Computed values

| Formula | Symmetry | System | Theory | Remark | Result |
|---|---|---|---|---|---|
| AgHg2AlSe4 | I-42m, no. 121 | Ga-on-Hg substitution (Ga_{Hg}), 1 in 8 | r2SCAN meta-GGA | - | a-axis length 6.097 Å; lattice parameter c 11.55 Å; mean distance between the dopant and its 4 nearest neighbours 2.467 Å; relative change in volume per atom -0.587 % |
| IrCoGa2 | P4/mmm, no. 123 | - | PET-OMat-S (machine-learned potential) | - | ΔEf -0.33 eV/atom |
| Ti2Ni2Zn3 | R-3m, no. 166 | (10-11) face, 10.7 Å film | HSE06 hybrid DFT | - | density of states N(E) averaged over approximately EF ± 0.2 eV 0.413 states/eV per atom |
| Sc4CoCu3 | P4/mmm | (110) surface, 11.2 Å film | GGA-PBEsol | - | average nearest-neighbor distance ⟨dNN⟩ 2.637 Å; vertical distance between the film's topmost and bottommost nuclei 9.121 Å; minimum atomic pair distance r_min 2.448 Å |
| Ag2Cu | P-3m1, no. 164 | Li-on-Ag substitution (Li_{Ag}) (site 1 of 3), 1 in 24 | r²SCAN+SOC | - | density of states N(E) averaged over approximately EF ± 0.4 eV 0.272 states/eV per atom |
| Mn2Co2SiGe | P-6m2, no. 187 | - | GGA-PBEsol | - | density of states N(E) averaged over approximately EF ± 0.2 eV 0.788 states/eV per atom; spin polarization around the Fermi energy -16.57 %; largest local spin magnetic moment μ_spin 2.272 μ_B |
| Mg4MnPd5 | P4/mmm, no. 123 | (110) face, 4.3 Å film | r²SCAN+rVV10 | not the ground state | spin polarization around the Fermi energy -5.04 %; largest local spin magnetic moment μ_spin 4.375 μ_B |
| Ti4W | P21/m, no. 11 | (010) face, 4.6 Å film | r2SCAN meta-GGA | - | electron work function 4.36 eV |
| TaPdCu4 | F-43m | - | r²SCAN+SOC | - | density of states N(E) averaged over approximately EF ± 0.4 eV 0.449 states/eV per atom |
| TiHfTaSe6 | Cm, no. 8 | - | rVV10 | - | density of states N(E) averaged over approximately EF ± 0.2 eV 0.445 states/eV per atom |
| Sc5RuAu4 | P4/mmm, no. 123 | - | r2SCAN meta-GGA | - | ΔEf -0.85 eV/atom |
| ordered Cd0.5Zn0.5O | P-4m2, no. 115 | - | B1WC | - | calculated largest energy gap near the Fermi level 1.214 eV; calculated E_gap (HOMO-LUMO) 1.214 eV |
| BaPdNiZn | R3m, no. 160 | (11-20) face, 8.6 Å film | SevenNet-0 (machine-learned potential) | - | surface formation energy 0.72 J/m^2 |
| La2Cu2O5 | Pbam, no. 55 | (100) face, 5.4 Å film | GGA-PBEsol | - | electron work function 3.94 eV |
| Si4CGe3 | P-4m2, no. 115 | As-on-Ge substitution (As_{Ge}) (site 1 of 2), 1 in 12 | GFN1-xTB (tight binding) | - | density of states N(E) averaged over approximately EF ± 0.4 eV 0.176 states/eV per atom |
| In2PbCl2Br2 | P-1 | Ga substituting for Pb, 1 in 5 | OFR2 | - | calculated largest energy gap near the Fermi level 0.947 eV; calculated E_gap (HOMO-LUMO) 0.000 eV |
| Pd3CuGa2 | P4/mmm | Au substituting for Cu, 1 in 4 | r²SCAN+rVV10 | - | substitutional energy 0.23 eV |
| TiNbVIr | F-43m, no. 216 | (110) face, 6.5 Å film | SOGGA | - | electron work function 4.44 eV |
| MgY2Rh3 | P-3m1, no. 164 | (10-10) face, 4.0 Å film | rev-vdW-DF2 | doubtful: it includes the strain energy of another functional's geometry | surface formation energy 1.67 J/m^2 |
| Ag7Cu3 | Amm2, no. 38 | (010) face, 6.0 Å film | r2SCAN meta-GGA | - | average nearest-neighbor distance ⟨dNN⟩ 2.647 Å; vertical distance between the film's topmost and bottommost nuclei 4.195 Å; minimum atomic pair distance r_min 2.437 Å |
| RuB | P-6m2 | Ir substituting for Ru, 1 in 18 | GGA-PBEsol | - | density of states N(E) averaged over approximately EF ± 0.4 eV 0.295 states/eV per atom |
| PdZn3 | I4/mmm, no. 139 | (100) face, 9.2 Å film | HSE06 hybrid DFT | - | electron work function 4.33 eV |
| ZrTiNi4Te6 | Pm, no. 6 | - | DFT-LDA | doubtful: it includes the strain energy of another functional's geometry | ΔEf -0.42 eV/atom |
| CsNaHgTe2 | I-4m2, no. 119 | (100) face, 11.9 Å film | r2SCAN meta-GGA | - | electron affinity 3.51 eV |
| CoNiPt2 | P-1, no. 2 | - | GGA-PBEsol | - | theoretical density 16.31 g/cc; average nearest-neighbor distance ⟨dNN⟩ 2.544 Å; a-axis length 4.608 Å; lattice parameter b 5.220 Å; lattice parameter c 5.230 Å; average nearest-neighbor distance around Ni (CN = 12) 2.627 Å |
| Rb3CoH6 | Fm-3m | (110) surface, 11.9 Å film | GGA-PBEsol | - | surface formation energy 0.36 J/m^2 |
| Ti3Co4Ag | C2/m, no. 12 | - | GGA-PBEsol | - | average volume per atom 12.6 Å³ per atom |
| Ba2RhBiN | P4/mmm, no. 123 | O-on-N substitution (O_{N}), 1 in 6 | HSEsol | - | density of states N(E) averaged over approximately EF ± 0.4 eV 0.266 states/eV per atom |
| MnRhCoZn | F-43m, no. 216 | - | GGA-PBEsol | - | C12 197.2 GPa; C44 138.1 GPa; largest local spin magnetic moment μ_spin 2.674 μ_B; polycrystalline Poisson's ratio ν (Hill average) 0.360 |
| Ba2SeTe | R-3m | (11-20) surface, 19.0 Å film | HSE06 hybrid DFT | - | calculated E_gap 2.22 eV |
| HfPtSi2 | Pmn21 | (010) surface, 17.1 Å film | GGA-PBEsol | - | surface formation energy 2.02 J/m^2 |
| Au3Cu | - | (0001) film, about 12 Å thick ({0001} on the underlying hexagonal axes) | vdW-DF-cx | - | electron work function 5.38 eV |